Q: What does DFT (PBEsol) give for the (110) surface of Pd (Fm-3m) (4.1 Å film)?
A: The surface energy γ is 2.0 J m⁻².
Measurements on Pd (fcc, Fm-3m) find a mean surface energy of 2.1 J/m².

Task: estimate the SCAN result for the (110) surface plane of inverse Heusler Mn2CoAl (F-43m, cubic) (d_slab = 4.0 Å) (remark: doubtful: it includes the strain energy of another functional's geometry).
Answer: surface energy γ 1.5 J m⁻²

Q: What does PET-OMat-S (machine-learned potential) give for the (11-20) surface plane of Zn4S3Te (P3m1, trigonal) (d_slab = 5.9 Å)?
A: The surface energy γ is 0.3 J m⁻².

Q: What does PBE+rVV10L give for the (001) surface plane of low cristobalite (silicon dioxide) (d_slab = 8.8 Å) (remark: doubtful: it includes the strain energy of another functional's geometry)?
A: The surface energy γ is 2.1 J m⁻².
As measured, SiO2 (phase not stated) has a mean surface energy of 0.3 J/m².

Q: What does DFT (PBE) give for the (111) surface plane of fluorite calcium fluoride (d_slab = 9.6 Å)?
A: The surface energy γ is 0.4 J m⁻².
In experiments on the (111) surface of CaF2 (Fm-3m), the surface energy is 0.45 J/m² (fluorite, single crystal, (111) face, cleavage).

Task: estimate the DFT (PBE) result for the (100) surface plane of SnSiO4 (I-4, tetragonal) (d_slab = 10.5 Å).
Answer: surface energy γ 0.7 J m⁻²

Q: What does CHGNet 0.3.0+D3(BJ) (machine-learned potential) give for the (110) surface plane of zinc blende ZnSe (F-43m, cubic) (d_slab = 11.9 Å)?
A: The surface energy γ is 0.5 J m⁻².
As measured, it has a surface energy of 0.6 J/m² ((110) face, fracture energy, fracture experiments).

Q: What does DFT (PBEsol) give for the (001) surface plane of Co-Pt compound Co5Pt (P2/m, monoclinic) (d_slab = 18.4 Å)?
A: The surface energy γ is 2.7 J m⁻².

Task: estimate the DFT (PBE) result for the (010) surface plane of lithium silver tantalum telluride LiAgTa2Te6 (C2/m, monoclinic) (d_slab = 3.7 Å) (remark: doubtful: it includes the strain energy of another functional's geometry).
Answer: surface energy γ 0.3 J m⁻²

Q: What does DFT (PBE) give for the (100) surface plane of Zr-Au compound Zr2Au (I4/mmm, tetragonal) (d_slab = 8.3 Å)?
A: The surface energy γ is 1.7 J m⁻².

Q: What does DFT-LDA give for the (11-20) surface of AlInO3 (R3c) (10.3 Å film) (remark: doubtful: it includes the strain energy of another functional's geometry)?
A: The surface energy γ is 1.6 J m⁻².

Q: What does DFT (PBEsol) give for the (110) surface of CoNiCu2 (Pmmm) (6.1 Å film)?
A: The surface energy γ is 1.9 J m⁻².

Task: estimate the PET-OMat-S (machine-learned potential) result for the (11-20) surface plane of LaRu3SiSb (P-6m2, hexagonal) (d_slab = 5.7 Å).
Answer: surface energy γ 1.3 J m⁻²

Task: estimate the CHGNet 0.3.0 (machine-learned potential) result for the (10-10) surface plane of wurtzite mercuric telluride (d_slab = 4.0 Å).
Answer: surface energy γ 0.0 J m⁻²

Q: What does DFT (PBE) give for the (110) surface plane of L10 NiFe (d_slab = 8.8 Å) (remark: doubtful: it includes the strain energy of another functional's geometry)?
A: The surface energy γ is 2.4 J m⁻².

Task: estimate the r2SCAN meta-GGA result for the (001) surface plane of Ta-Mo compound Ta6Mo (C2/m, monoclinic) (d_slab = 7.2 Å) (remark: doubtful: it includes the strain energy of another functional's geometry).
Answer: surface energy γ 3.0 J m⁻²